Computed values

r2SCAN gives an O atom (bonded to 1 In, 1 Ga and 2 Zn; to 1 Ga and 2 Zn without the defect; 3.28 Å from the defect) at an O vacancy with one H 2.5 Å away (charge -1; as H on metal; the missing O was bonded to 1 Ga and 2 Zn; the metals nearest to the vacant site are Zn at 1.3 Å, Ga at 1.7 Å, Ga at 2.8 Å, Zn at 2.9 Å and Zn at 3.4 Å) in amorphous multicomponent oxide with In, Ga and Zn cations in a mole ratio of 1:3:6 (remark: not checked against measurements; a learned potential made the glass; metals trap two of the electrons, and in HSE06 such forms are almost never as stable as charge +1; without the cell's charged background, about 0.2 eV higher per unit of positive charge; with the core hole its sign may differ) an O 1s XPS binding energy shift (initial-state approximation) referenced to the mean of all O sites in the defect-free film of 0.10 eV and an initial-state contribution to the O 1s binding energy shift, referenced to the same atom with no defect present of 0.45 eV. harmonic transition-state theory on rev-vdW-DF2 predicts that the reaction CHC(O)CCHCO* → CHC(O)CCHC* + O* on Ir(100) (remark: this method missed its lab check on barriers) has a log10 k_fwd (s⁻¹) at 200 °C of 0.8, a log10 k_fwd (s⁻¹) at 300 °C of 2.8, a log10 k_fwd (s⁻¹) at 400 °C of 4.2 and a log10 of the reverse rate coefficient in s⁻¹ per surface site at 300 °C, for unit coverages of the reacting species of 3.8. r2SCAN gives one impact of a neutral 50 eV Ar atom on restructured a-Si3N4 with NH2 and NH (55° off-normal incidence, trajectory 1.34 Å from H 2.4 Å beneath the top and 1.36 Å from N 3.0 Å beneath the top, 0 K substrate) (remark: not checked against measurements; one trajectory, not a mean; a learned potential made the glass) a net energy change of the relaxed slab plus any departed species at rest, relative to the pristine slab and the free projectile of 1.92 eV. r²SCAN molecular dynamics predicts that a struck B lattice atom in BN (hexagonal BN structure, bonded to 3 N, 192-atom cell at 0 K, at r2SCAN+rVV10's lattice, kicked about 3° off [10-10], 59° from pointing at a bonded neighbour, on a line that passes 0.1 Å from the N atom 2.9 Å ahead) has a maximum PKA displacement at a recoil energy of 11.9 eV of 1.44 Å, a maximum PKA displacement at a recoil energy of 14.3 eV of 1.58 Å, a maximum PKA displacement at a recoil energy of 17.2 eV of 1.70 Å, a maximum PKA displacement at a recoil energy of 20.6 eV of 1.79 Å, a maximum PKA displacement at a recoil energy of 24.8 eV of 1.88 Å and a maximum PKA displacement at a recoil energy of 29.7 eV of 1.96 Å.